Simulation summary

crystal & space group & theory & frequency of the lowest Γ-point optical mode (negative values denote imaginary frequencies) [1/cm] \\
\hline
InMgNi & Pnma & PBEsol & 36.86 \\
H$_4$PdRb$_2$ & I4/mmm & PBEsol & 57.71 \\